1. alpha-CaF2, Se replacing F, 1 in 16: PBE+D3(BJ) total magnetic moment per cell 1 μB, largest atomic spin magnetic moment 0.475 μB
2. BeZn3S4 (space group R3m), neutral Zn-on-Be antisite, 32-atom cell: WC theoretical maximum bandgap in the neighbourhood of the Fermi energy 2.408 eV, theoretical gap between the highest occupied and lowest unoccupied levels 2.408 eV
3. Ge2SSe, neutral S vacancy in a sheet, 32-atom cell, from the pure elements: DFT-LDA (remark: doubtful) formation energy 2.41 eV
4. NaNbO3 (space group R3c), (11-20) slab, 11.0 Å film: GGA-PBEsol E_vac − E_VBM 6.53 eV
5. MgO, (001) slab, 6.2 Å film: DFT-LDA surface energy σ 1.17 J m-2; vs lab value: surface energy = 1.15 J/m² ((001) face, extrapolated to 0 K)
6. Ag2CeAs2 (space group P-3m1), (11-20) slab, 8.7 Å film: GGA-PBE E_vac − E_VBM 4.18 eV
7. SbGaSe2Te (space group Pm): r2SCAN+rVV10 (remark: doubtful: it includes the strain energy of another functional's geometry) heat of formation -0.27 eV per atom
8. rutile SnO2 (space group P42/mnm), neutral H interstitial, under +2% of biaxial strain in the (001) plane, 24-atom cell: GGA-PBEsol largest host-atom relaxation distance 0.354 Å